Calculated properties

According to LAK on r²SCAN geometries, an O atom (neighbours Zn at 1.95 Å (which has 4 O), In at 2.16 Å (5 O), In at 2.17 Å (5 O); 3.26 Å from the defect) at an O vacancy holding one H (charge 0; as H on metal; the missing O was bonded to 1 In, 1 Ga and 2 Zn; nearest metals In at 2.0 Å, In at 2.0 Å, Zn at 2.1 Å, Ga at 2.6 Å and Zn at 3.3 Å) in amorphous In-Ga-Zn oxide (In:Ga:Zn = 1:1:2) (remark: a learned potential made the glass; it may ionize in a larger cell; this form is never the stable one in HSE06) has a s-channel spin population in the atom's projector augmented-wave sphere of 0.009 electrons and a np↑ − np↓ within the atomic PAW sphere of 0.045 electrons.
According to LAK on r²SCAN geometries, an In atom (neighbours O at 2.15, 2.18, 2.18, 2.20, 2.23 and 2.41 Å; nearest metal Zn at 3.11 Å; 5.15 Å from the defect) at an O vacancy (charge +1; the missing O was bonded to 2 In and 1 Zn; nearest metals In at 1.5 Å, In at 2.5 Å, Zn at 2.7 Å, Ga at 3.2 Å and In at 3.5 Å) in amorphous indium gallium zinc oxide with an atomic ratio of In:Ga:Zn = 3:1:1 (remark: a learned potential made the glass; this form is never the stable one in HSE06) has a s-channel spin population in the atom's projector augmented-wave sphere of 0.003 electrons, a np↑ − np↓ within the atomic PAW sphere of 0.002 electrons and a local d spin magnetization in the PAW sphere of 0.001 electrons.
At the HSE06 on r²SCAN geometries level, an In atom (neighbours O at 2.06, 2.10, 2.11, 2.17 and 2.30 Å; nearest metal Ga at 2.92 Å; 4.73 Å from the defect) at an O vacancy (charge +1; the missing O was bonded to 2 In and 1 Ga; nearest metals Ga at 1.9 Å, In at 2.1 Å, In at 2.4 Å, Ga at 3.0 Å and Ga at 3.4 Å) in a-In-Ga-O (cation ratio In:Ga = 1:2) (remark: a learned potential made the glass; this form is never the stable one in HSE06) shows a s-channel spin population in the atom's projector augmented-wave sphere of 0.004 electrons, a np↑ − np↓ within the atomic PAW sphere of 0.003 electrons and a local d spin magnetization in the PAW sphere of 0.001 electrons.
According to HSE06 on r²SCAN geometries, an O atom (neighbours Zn at 1.90 Å (which has 3 O), Zn at 1.95 Å (4 O), In at 2.14 Å (6 O); 2.79 Å from the defect) at an O vacancy (charge +1; the missing O was bonded to 1 In and 3 Zn; nearest metals Zn at 1.7 Å, Zn at 1.7 Å, Zn at 1.9 Å, In at 2.4 Å and Ga at 3.6 Å) in amorphous In-Ga-Zn oxide (In:Ga:Zn = 1:1:4) (remark: a learned potential made the glass; this form is never the stable one in HSE06) has a s-channel spin population in the atom's projector augmented-wave sphere of 0.008 electrons and a np↑ − np↓ within the atomic PAW sphere of 0.073 electrons.
According to r²SCAN, a Ga atom (neighbours O at 1.87, 1.90, 1.92, 1.93 and 2.25 Å; nearest metal Ga at 3.01 Å; 3.04 Å from the defect) at interstitial H (charge 0; as H on metal; nearest metals Ga at 1.8 Å, Ga at 2.5 Å, Ga at 2.5 Å, Ga at 2.8 Å and Ga at 3.0 Å) in amorphous Ga2O3 (remark: a learned potential made the glass; this form is never the stable one in HSE06) has a s-channel spin population in the atom's projector augmented-wave sphere of -0.001 electrons, a np↑ − np↓ within the atomic PAW sphere of -0.001 electrons and a local d spin magnetization in the PAW sphere of 0.000 electrons.
At the HSE06 on r²SCAN geometries level, an In atom (neighbours O at 2.15, 2.17, 2.17, 2.21, 2.24 and 2.31 Å; nearest metal Zn at 3.14 Å; 4.86 Å from the defect) at an O vacancy (charge +1; the missing O was bonded to 2 In and 1 Ga; nearest metals Ga at 1.7 Å, In at 2.2 Å, In at 2.4 Å, Ga at 3.2 Å and Zn at 3.4 Å) in amorphous indium gallium zinc oxide with an atomic ratio of In:Ga:Zn = 3:1:2 (remark: a learned potential made the glass; it may ionize in a larger cell; this form is never the stable one in HSE06) shows a s-channel spin population in the atom's projector augmented-wave sphere of 0.002 electrons, a np↑ − np↓ within the atomic PAW sphere of 0.001 electrons and a local d spin magnetization in the PAW sphere of 0.001 electrons.
At the HSE06 on r²SCAN geometries level, an O atom (neighbours Ga at 1.89 Å (which has 4 O), Zn at 1.99 Å (4 O), Ga at 2.10 Å (4 O), In at 2.25 Å (5 O); 2.25 Å from the defect) at an O vacancy (charge +1; the missing O was bonded to 1 In, 1 Ga and 2 Zn; nearest metals Ga at 1.8 Å, Zn at 2.0 Å, In at 2.3 Å, Zn at 2.6 Å and Ga at 3.5 Å) in reduced-density amorphous InGaZnO4 (ρ = 5.53 g cm⁻³) (remark: a learned potential made the glass; this form is never the stable one in HSE06) shows a s-channel spin population in the atom's projector augmented-wave sphere of 0.008 electrons and a np↑ − np↓ within the atomic PAW sphere of 0.038 electrons.
At the r²SCAN level, an In atom (neighbours O at 2.04, 2.05 and 2.09 Å; nearest metal Ga at 3.31 Å; 1.66 Å from the defect) with the most spin in its sphere at an O vacancy (charge +1; the missing O was bonded to 3 In; nearest metals In at 1.7 Å, In at 2.2 Å, In at 2.3 Å, In at 3.2 Å and In at 3.6 Å) in amorphous In-Ga-Zn oxide (In:Ga:Zn = 10:1:1) (remark: a learned potential made the glass; this form is never the stable one in HSE06) shows a s-channel spin population in the atom's projector augmented-wave sphere of 0.110 electrons, a np↑ − np↓ within the atomic PAW sphere of 0.097 electrons and a local d spin magnetization in the PAW sphere of 0.002 electrons.
According to r²SCAN, a Ga atom (neighbours O at 1.83, 1.83 and 1.85 Å; H at 1.69 Å; nearest metal Zn at 3.02 Å; 1.69 Å from the defect) at an O vacancy holding one H (charge 0; as H on metal; the missing O was bonded to 1 Ga and 3 Zn; nearest metals Zn at 1.8 Å, Ga at 1.9 Å, Zn at 2.2 Å, Zn at 2.7 Å and Zn at 3.5 Å) in amorphous In-Ga-Zn oxide (In:Ga:Zn = 1:3:6) (remark: a learned potential made the glass; it may ionize in a larger cell; this form is never the stable one in HSE06) has a s-channel spin population in the atom's projector augmented-wave sphere of 0.015 electrons, a np↑ − np↓ within the atomic PAW sphere of 0.025 electrons and a local d spin magnetization in the PAW sphere of 0.005 electrons.
According to r²SCAN, an O atom (neighbours Ga at 1.86 Å (which has 5 O), Zn at 2.01 Å (4 O), In at 2.19 Å (6 O), In at 2.52 Å (6 O); 2.33 Å from the defect) at interstitial H (charge 0; as H on metal; nearest metals Zn at 1.8 Å, In at 2.0 Å, In at 2.7 Å, Zn at 2.9 Å and Zn at 3.6 Å) in amorphous In-Ga-Zn oxide (In:Ga:Zn = 5:1:3) (remark: a learned potential made the glass; the structure isn't a minimum in HSE06; this form is never the stable one in HSE06) has a s-channel spin population in the atom's projector augmented-wave sphere of 0.004 electrons and a np↑ − np↓ within the atomic PAW sphere of 0.086 electrons.
At the LAK on r²SCAN geometries level, an O atom (neighbours Ga at 1.90 Å (which has 3 O), In at 2.19 Å (6 O), In at 2.20 Å (6 O), Zn at 2.42 Å (6 O); 3.03 Å from the defect) at an O vacancy (charge +1; the missing O was bonded to 3 In and 1 Ga; nearest metals Ga at 1.8 Å, In at 2.4 Å, In at 2.4 Å, In at 2.5 Å and Ga at 3.6 Å) in amorphous indium gallium zinc oxide with an atomic ratio of In:Ga:Zn = 2:1:2 (remark: a learned potential made the glass; this form is never the stable one in HSE06) shows a s-channel spin population in the atom's projector augmented-wave sphere of 0.004 electrons and a np↑ − np↓ within the atomic PAW sphere of 0.053 electrons.
At the LAK on r²SCAN geometries level, a Zn atom (neighbours O at 1.91, 1.94, 1.97 and 2.07 Å; nearest metal Zn at 2.81 Å; 4.31 Å from the defect) at an O vacancy (charge +1; the missing O was bonded to 2 Ga and 1 Zn; nearest metals Ga at 1.7 Å, Zn at 2.9 Å, Ga at 3.0 Å, Ga at 3.1 Å and Ga at 3.3 Å) in amorphous indium gallium zinc oxide with an atomic ratio of In:Ga:Zn = 1:3:2 (remark: a learned potential made the glass; this form is never the stable one in HSE06) shows a s-channel spin population in the atom's projector augmented-wave sphere of 0.002 electrons, a np↑ − np↓ within the atomic PAW sphere of 0.002 electrons and a local d spin magnetization in the PAW sphere of 0.001 electrons.
At the HSE06 on r²SCAN geometries level, an H atom (neighbours Ga at 1.63 Å (which has 3 O), Zn at 1.92 Å (3 O); nearest O at 2.65 and 2.71 Å) at an O vacancy holding one H (charge 0; as H on metal; the missing O was bonded to 2 Ga and 1 Zn; nearest metals Zn at 1.9 Å, Ga at 2.0 Å, Ga at 2.5 Å, Ga at 2.7 Å and Ga at 3.2 Å) in amorphous Ga-Zn oxide (Ga:Zn = 2:1) (remark: a learned potential made the glass; this form is never the stable one in HSE06) shows a s-channel spin population in the atom's projector augmented-wave sphere of 0.006 electrons.
At the HSE06 on r²SCAN geometries level, an O atom (neighbours Ga at 1.86 Å (which has 4 O), Ga at 1.88 Å (4 O), Zn at 2.11 Å (4 O); 2.43 Å from the defect) at interstitial H (charge 0; as H on metal; nearest metals Zn at 1.8 Å, Ga at 2.5 Å, Ga at 2.9 Å, Ga at 3.0 Å and Ga at 3.1 Å) in amorphous indium gallium zinc oxide with an atomic ratio of In:Ga:Zn = 1:2:1 (remark: a learned potential made the glass; this form is never the stable one in HSE06) shows a s-channel spin population in the atom's projector augmented-wave sphere of 0.005 electrons and a np↑ − np↓ within the atomic PAW sphere of 0.060 electrons.
According to LAK on r²SCAN geometries, a Ga atom (neighbours O at 1.84, 1.86 and 1.91 Å; H at 1.61 Å; nearest metal Ga at 2.86 Å; 1.55 Å from the defect) at an O vacancy holding one H (charge 0; as H on metal; the missing O was bonded to 2 Ga and 1 Zn; nearest metals Ga at 1.6 Å, Ga at 2.0 Å, Zn at 2.2 Å, Ga at 3.3 Å and Ga at 3.5 Å) in a-Ga-Zn-O (cation ratio Ga:Zn = 1:1) (remark: a learned potential made the glass; it may ionize in a larger cell; this form is never the stable one in HSE06) has a s-channel spin population in the atom's projector augmented-wave sphere of -0.007 electrons, a np↑ − np↓ within the atomic PAW sphere of -0.003 electrons and a local d spin magnetization in the PAW sphere of 0.013 electrons.
At the r²SCAN level, a Ga atom (neighbours O at 1.81, 1.86 and 1.87 Å; H at 1.65 Å; nearest metal Ga at 2.72 Å; 1.65 Å from the defect) at an O vacancy holding one H (charge 0; as H on metal; the missing O was bonded to 2 Ga and 1 Zn; nearest metals Ga at 1.8 Å, Zn at 2.0 Å, Ga at 2.2 Å, Ga at 2.6 Å and Ga at 2.8 Å) in a-Ga-Zn-O (cation ratio Ga:Zn = 5:1) (remark: a learned potential made the glass; this form is never the stable one in HSE06) shows a s-channel spin population in the atom's projector augmented-wave sphere of 0.003 electrons, a np↑ − np↓ within the atomic PAW sphere of 0.017 electrons and a local d spin magnetization in the PAW sphere of 0.004 electrons.
At the HSE06 on r²SCAN geometries level, an In atom (neighbours O at 2.06, 2.15, 2.17, 2.19 and 2.29 Å; nearest metal Zn at 3.02 Å; 5.62 Å from the defect) at an O vacancy (charge +1; the missing O was bonded to 1 In and 3 Zn; nearest metals Zn at 1.7 Å, Zn at 2.3 Å, Zn at 2.4 Å, In at 2.6 Å and Zn at 3.3 Å) in a-In-Zn-O (cation ratio In:Zn = 1:5) (remark: a learned potential made the glass; this form is never the stable one in HSE06) shows a s-channel spin population in the atom's projector augmented-wave sphere of 0.003 electrons, a np↑ − np↓ within the atomic PAW sphere of 0.002 electrons and a local d spin magnetization in the PAW sphere of 0.000 electrons.
At the HSE06 on r²SCAN geometries level, an In atom (neighbours O at 2.01, 2.07, 2.07 and 2.25 Å; nearest metal Zn at 3.16 Å; 2.31 Å from the defect) at an O vacancy (charge +1; the missing O was bonded to 1 In, 1 Ga and 1 Zn; nearest metals Ga at 1.6 Å, In at 2.3 Å, Zn at 2.6 Å, Ga at 3.4 Å and Zn at 3.5 Å) in amorphous indium gallium zinc oxide with an atomic ratio of In:Ga:Zn = 2:1:1 (remark: a learned potential made the glass; this form is never the stable one in HSE06) shows a s-channel spin population in the atom's projector augmented-wave sphere of 0.010 electrons, a np↑ − np↓ within the atomic PAW sphere of 0.019 electrons and a local d spin magnetization in the PAW sphere of 0.011 electrons.
According to r²SCAN, an O atom (neighbours In at 2.13 Å (which has 5 O), In at 2.14 Å (6 O), In at 2.18 Å (4 O), Zn at 2.23 Å (4 O); 2.82 Å from the defect) at an O vacancy (charge +1; the missing O was bonded to 3 In and 1 Zn; nearest metals In at 2.1 Å, In at 2.5 Å, Zn at 2.6 Å, In at 2.9 Å and Zn at 3.4 Å) in a-In-Zn-O (cation ratio In:Zn = 1:1) (remark: a learned potential made the glass; it may ionize in a larger cell; this form is never the stable one in HSE06) has a s-channel spin population in the atom's projector augmented-wave sphere of 0.007 electrons and a np↑ − np↓ within the atomic PAW sphere of 0.054 electrons.
At the r²SCAN level, an H atom (neighbours In at 1.87 Å (which has 4 O), In at 2.11 Å (5 O), In at 2.19 Å (5 O); nearest O at 2.54 and 2.57 Å) at an O vacancy holding two H (charge +1; as two H on metals; the missing O was bonded to 3 In; nearest metals In at 2.1 Å, In at 2.1 Å, In at 2.2 Å, Zn at 3.3 Å and Zn at 3.4 Å) in a-In-Zn-O (cation ratio In:Zn = 5:1) (remark: a learned potential made the glass; the structure isn't a minimum in HSE06; this form is never the stable one in HSE06) shows a s-channel spin population in the atom's projector augmented-wave sphere of 0.002 electrons.
At the HSE06 on r²SCAN geometries level, an O atom (neighbours Ga at 1.83 Å (which has 4 O), Ga at 1.84 Å (3 O), Zn at 1.95 Å (4 O); 2.42 Å from the defect) at an O vacancy (charge +1; the missing O was bonded to 2 In and 1 Ga; nearest metals Ga at 1.8 Å, In at 2.5 Å, In at 2.5 Å, Zn at 2.9 Å and Ga at 3.0 Å) in amorphous indium gallium zinc oxide with an atomic ratio of In:Ga:Zn = 2:3:1 (remark: a learned potential made the glass; it may ionize in a larger cell; this form is never the stable one in HSE06) shows a s-channel spin population in the atom's projector augmented-wave sphere of 0.012 electrons and a np↑ − np↓ within the atomic PAW sphere of 0.043 electrons.
According to HSE06 on r²SCAN geometries, a Zn atom (neighbours O at 1.97, 1.97 and 2.27 Å; nearest metal Zn at 2.62 Å; 1.92 Å from the defect) with the most spin in its sphere at an O vacancy holding one H (charge 0; as H on metal; the missing O was bonded to 4 Zn; nearest metals Zn at 1.9 Å, Zn at 1.9 Å, Zn at 1.9 Å, Zn at 2.7 Å and Zn at 2.9 Å) in a-Ga-Zn-O (cation ratio Ga:Zn = 1:5) (remark: a learned potential made the glass; it may ionize in a larger cell; this form is never the stable one in HSE06) has a s-channel spin population in the atom's projector augmented-wave sphere of 0.089 electrons, a np↑ − np↓ within the atomic PAW sphere of 0.059 electrons and a local d spin magnetization in the PAW sphere of 0.008 electrons.
According to LAK on r²SCAN geometries, a Zn atom (neighbours O at 1.91, 1.96 and 1.96 Å; nearest metal Ga at 2.61 Å; 4.74 Å from the defect) at an O vacancy holding one H (charge 0; as H on metal; the missing O was bonded to 1 In, 1 Ga and 2 Zn; nearest metals Zn at 1.7 Å, Zn at 1.9 Å, Ga at 2.2 Å, In at 2.4 Å and Ga at 3.5 Å) in amorphous indium gallium zinc oxide with an atomic ratio of In:Ga:Zn = 1:4:1 (remark: a learned potential made the glass; this form is never the stable one in HSE06) has a s-channel spin population in the atom's projector augmented-wave sphere of 0.040 electrons, a np↑ − np↓ within the atomic PAW sphere of 0.054 electrons and a local d spin magnetization in the PAW sphere of 0.018 electrons.
At the HSE06 on r²SCAN geometries level, a Zn atom (neighbours O at 1.90, 1.90, 1.98 and 2.22 Å; nearest metal Ga at 2.84 Å; 4.76 Å from the defect) at an O vacancy (charge +1; the missing O was bonded to 1 Ga and 2 Zn; nearest metals Ga at 1.7 Å, Zn at 2.0 Å, Zn at 2.3 Å, Ga at 3.2 Å and Ga at 3.5 Å) in amorphous Ga-Zn oxide (Ga:Zn = 1:2) (remark: a learned potential made the glass; this form is never the stable one in HSE06) shows a s-channel spin population in the atom's projector augmented-wave sphere of 0.004 electrons, a np↑ − np↓ within the atomic PAW sphere of 0.004 electrons and a local d spin magnetization in the PAW sphere of 0.002 electrons.
At the LAK on r²SCAN geometries level, a Zn atom (neighbours O at 1.91, 1.92 and 1.95 Å; nearest metal In at 2.84 Å; 1.73 Å from the defect) at an O vacancy (charge +1; the missing O was bonded to 2 In and 1 Zn; nearest metals Zn at 1.7 Å, In at 1.8 Å, In at 2.3 Å, In at 3.3 Å and Zn at 3.6 Å) in a-In-Zn-O (cation ratio In:Zn = 1:2) (remark: a learned potential made the glass; this form is never the stable one in HSE06) shows a s-channel spin population in the atom's projector augmented-wave sphere of 0.030 electrons, a np↑ − np↓ within the atomic PAW sphere of 0.052 electrons and a local d spin magnetization in the PAW sphere of 0.010 electrons.
According to r²SCAN, an In atom (neighbours O at 2.03, 2.06, 2.14 and 2.17 Å; nearest metal In at 3.16 Å; 2.7 Å from the defect) at an O vacancy (charge +1; the missing O was bonded to 2 In, 1 Ga and 1 Zn; nearest metals Ga at 2.0 Å, Zn at 2.5 Å, In at 2.7 Å, In at 3.1 Å and In at 3.6 Å) in amorphous indium gallium zinc oxide with an atomic ratio of In:Ga:Zn = 3:2:1 (remark: a learned potential made the glass; it may ionize in a larger cell; this form is never the stable one in HSE06) has a s-channel spin population in the atom's projector augmented-wave sphere of 0.005 electrons, a np↑ − np↓ within the atomic PAW sphere of 0.003 electrons and a local d spin magnetization in the PAW sphere of 0.003 electrons.
At the HSE06 on r²SCAN geometries level, an O atom (neighbours Zn at 1.89 Å (which has 4 O), Zn at 1.96 Å (4 O), In at 2.19 Å (6 O), In at 2.39 Å (6 O); 2.31 Å from the defect) with the most spin in its sphere at interstitial H (charge 0; as H on metal; nearest metals Zn at 1.8 Å, In at 2.0 Å, Zn at 3.1 Å, In at 3.1 Å and Zn at 3.1 Å) in amorphous indium gallium zinc oxide with an atomic ratio of In:Ga:Zn = 4:2:3 (remark: a learned potential made the glass; the structure isn't a minimum in HSE06; this form is never the stable one in HSE06) shows a s-channel spin population in the atom's projector augmented-wave sphere of 0.006 electrons and a np↑ − np↓ within the atomic PAW sphere of 0.236 electrons.
According to r²SCAN, an In atom (neighbours O at 2.09, 2.13, 2.15, 2.19, 2.24 and 2.47 Å; nearest metal In at 3.27 Å; 5.08 Å from the defect) at an O vacancy (charge +1; the missing O was bonded to 4 In; nearest metals In at 2.0 Å, In at 2.3 Å, In at 2.4 Å, In at 2.8 Å and In at 4.0 Å) in amorphous In2O3 (remark: a learned potential made the glass; it may ionize in a larger cell; this form is never the stable one in HSE06) has a s-channel spin population in the atom's projector augmented-wave sphere of 0.003 electrons, a np↑ − np↓ within the atomic PAW sphere of 0.003 electrons and a local d spin magnetization in the PAW sphere of 0.002 electrons.
At the r²SCAN level, an O atom (neighbours Ga at 1.93 Å (which has 5 O), In at 2.08 Å (4 O), In at 2.24 Å (6 O), In at 2.30 Å (5 O); 2.91 Å from the defect) at an O vacancy (charge +1; the missing O was bonded to 3 In; nearest metals In at 2.1 Å, In at 2.3 Å, In at 2.4 Å, In at 2.8 Å and Ga at 3.7 Å) in a-In-Ga-O (cation ratio In:Ga = 3:1) (remark: a learned potential made the glass; it may ionize in a larger cell; this form is never the stable one in HSE06) shows a s-channel spin population in the atom's projector augmented-wave sphere of 0.007 electrons and a np↑ − np↓ within the atomic PAW sphere of 0.056 electrons.
At the LAK on r²SCAN geometries level, an In atom (neighbours O at 2.08, 2.10, 2.27 and 2.46 Å; H at 2.19 Å; nearest metal Ga at 2.67 Å; 1.89 Å from the defect) at an O vacancy holding one H (charge 0; as H on metal; the missing O was bonded to 1 In and 2 Ga; nearest metals In at 1.9 Å, Ga at 2.0 Å, Ga at 2.3 Å, Ga at 3.2 Å and Ga at 3.6 Å) in amorphous In-Ga oxide (In:Ga = 1:5) (remark: a learned potential made the glass; this form is never the stable one in HSE06) shows a s-channel spin population in the atom's projector augmented-wave sphere of 0.084 electrons, a np↑ − np↓ within the atomic PAW sphere of 0.073 electrons and a local d spin magnetization in the PAW sphere of 0.010 electrons.